First-principles data

Task: estimate the DFT-PBE result for tetragonal MoFeGa [I4mm] (uniaxial strain ε = +1.2% along [001]) (remark: doubtful).
Answer: calculated E_gap 0.00 eV

Task: estimate the DFT-PBEsol result for monoclinic Cd₃SeTe₂ [C2] (biaxially strained by +1.5% in the (001) plane).
Answer: calculated E_gap 0.00 eV

Q: What does rev-vdW-DF2 give for monoclinic PdSeS [P2₁/c]?
A: The lattice parameter along the a axis is 5.740 Å, the cell length b is 7.561 Å, the unit cell dimension c is 5.652 Å, the ρ is 5.888 g/cm3, the mean nearest-neighbour distance is 2.301 Å and the β angle of the conventional unit cell is 90.53 °.

Task: estimate the DFT (LDA) result for orthorhombic MgGaAlO₄ [Imma].
Answer: conduction-band effective mass 0.33 m0

Task: estimate the DFT-PBEsol result for hexagonal Mn₂SeTe [P6̄m2] (uniaxial strain ε = -2.4% along [0001]).
Answer: mean lateral strain ε_lat 0.801 %

Q: What does DFT (r2SCAN) give for Co4InAlO7 [P63/mmc]?
A: The maximum atom-resolved spin moment is 2.620 μ_B.

Q: What does MACE-MPA-0 (machine-learned potential) give for tetragonal NaLaPb₂O₆ [I4̄2m]?
A: The formation energy per atom is -1.71 eV/atom.

Q: What does DFT-PBEsol give for rhombohedral RuCoSi₄ [R3̄m] (external pressure of 6 GPa)?
A: The mean atomic volume is 13.2 A^3/atom.

Q: What does PBE+U give for Bi2Ti2Cr2O11 [C2/m]?
A: The lattice parameter along the a axis is 14.60 Å, the cell length b is 3.825 Å, the unit cell dimension c is 10.15 Å and the β angle of the conventional unit cell is 132.7 °.

Task: estimate the DFT-PBE result for monoclinic HfZr₃Se₈ [C2/m] (+3.6% shear, axes [100] and [010]).
Answer: electronic density of states near the Fermi level (within about 0.4 eV) 0.322 states/eV per atom, total energy per atom referenced to zero strain 4.873 meV atom⁻¹ and σ_shear 1.901 GPa

Q: What does PET-OMAD-S (machine-learned potential) give for monoclinic Ga₅AlN₆ [Cm] (biaxially strained by +1.2% in the (001) plane)?
A: The mean atomic volume is 11.4 A^3/atom.

Task: estimate the PBEsol+U result for orthorhombic Sr₂ZrTiO₆ [Pmm2] (remark: doubtful).
Answer: calculated E_gap 2.59 eV